With r2SCAN+U, we obtain for BiNiO3 (space group R3) a formation energy of -1.18 eV/atom.